Calculated properties

zircon (ZrSiO₄), (La_{Zr}–F_{O}) defect complex, in its lowest form at each charge
functional: DD-r2SCAN
remark: not checked against measurements
relaxation volume ΔV_rel of the +1 charge state, Fermi energy at the valence band edge: 18.0 Å^3
ΔV_rel (q = +1, E_F = E_C): 22.3 Å^3

a Si vacancy near the interface of Si4O5N2 on Si(001), 3.4 Å into the Si from interface 1, at a site bonded to 4 Si
functional: r2SCAN
remark: one site in one model; one charge is only metastable; a nearby site is lower; a lower state of another sort isn't counted; the same calculation in HSE06 missed its lab check
E(+2/+1) − E_V, with E_V of Si: -0.25 eV

CuAu-I ordered In₀.₅Ga₀.₅As, (V_{Ga}–Te_{As}) defect complex, an ordered alloy, in its lowest form at each charge
functional: r2SCAN
remark: not checked against measurements
relaxation volume ΔV_rel of the -2 charge state, Fermi energy at the valence band edge: -3.8 Å^3
ΔV_rel (q = -2, E_F = E_C): -34.6 Å^3
sensitivity of the defect formation energy to biaxial tensile strain in the (001) plane, charge state -2, electron chemical potential at the VBM: 55 meV/%
minimum strain derivative of the defect formation energy over orientations, uniaxial tension along [100] of the tetragonal cell, charge state -2, Fermi level at the VBM: 26 meV/%
upper limit over orientations of the formation energy vs. tensile strain slope, [100] uniaxial stress in the tetragonal setting, charge -2, Fermi energy at the valence band edge: 28 meV/%

monoclinic HfO₂ in P2₁/c, #14, (Cuᵢ–C_{O}) defect complex, charge -1, on the O site with 4 Hf at 2.14 to 2.25 Å
functional: r2SCAN
q_Bader(O) for one atom 2.9 Å from the defect center: -1.31 e
q_Bader(Hf) for one atom 3.1 Å from the defect center: 2.53 e
q_Bader(Hf) for one atom 3.3 Å from the defect center: 2.63 e
O QTAIM charge (single atom, 3.4 Å from the defect centre, lower-valued of 2 site types there): -1.35 e
q_Bader(O) for one atom 3.4 Å from the defect center (higher of 2 distinct values at this distance): -1.29 e
q_Bader(Hf) for one atom 3.6 Å from the defect center: 2.61 e

amorphous In-Zn oxide (In:Zn = 2:1), O atom (bonded to 2 In and 2 Zn; 3.74 Å from the defect) at interstitial H (charge -1; as a hydroxyl; nearest metals Zn at 2.3 Å, Zn at 2.4 Å, Zn at 2.7 Å, In at 2.7 Å and In at 3.0 Å)
functional: HSE06 on r2SCAN geometries
remark: such values missed their lab check; a learned potential made the glass; it may ionize in a larger cell; metals trap two of the electrons, and in HSE06 such forms are almost never as stable as charge +1
¹⁷O quadrupole coupling C_Q (eQV_zz/h): -1.76 MHz

bare bixbyite In2O3(111), etch step *OH + *OH → *O + H2O(g) (H2O forming from OH and a neighbouring OH; once the site has reacted with 2 HF), 1.78 nm² cell
functional: transition-state theory on HSE06-D3(BJ)//r2SCAN+rVV10
remark: not checked against measurements; the initial surface may have a lower form; the products lie above the transition state
log10 rate constant for passage through the transition state (s⁻¹, T = 25 °C): -11.3
log10 rate constant for passage through the transition state (s⁻¹, T = 250 °C): -0.9
log10 rate constant for passage through the transition state (s⁻¹, T = 600 °C): 4.6

Mo in Im-3m, #229, ordered substitutional alloy with V occupying 1/16 of the Mo sites, neutral Mo15V cell of symmetry Pm-3m, in tension along [100], other stresses relaxed
functional: r2SCAN
transverse strain perpendicular to the loading direction and to [010] at 15% tensile strain: -4.2 %
transverse strain perpendicular to the loading direction and to [010] at 17.5% tensile strain: -5.1 %

α-cristobalite SiO2(101) with 4.9 single silanols per nm², band of the Si-O stretch of OH bonded to Si (mixed with the bend of OH bonded to Si; motion of the slab's own bonds; one mode per cell) at the reacting site before the step O-Hf(OMe)3* → O-HfH(OMe)2* + H2C=O (earlier: Hf(OMe)4 monomer binds at O-H and loses OMe as MeOH), 1.6 nm² cell
functional: r2SCAN+rVV10
remark: not checked against measurements
integrated IR absorption intensity per cell, polarised along the surface normal: 1.0 km/mol